- Zr2Pt6B [Fm-3m]: vdW-DF3-opt1 (remark: without LO-TO splitting) top optical phonon 497 cm⁻¹
- GeSi4C [P3m1]: DFT-r2SCAN (remark: doubtful: it includes the strain energy of another functional's geometry) energy of formation 0.41 eV per atom
- Cr3O10Sr4 [#139], +0.8% (001) biaxial strain: CHGNet 0.3.0 (machine-learned potential) (remark: not the ground state) volume 12.6 Å³ per atom
- Cu3Au-type GePt3: DFT-PBEsol energy of formation -0.26 eV per atom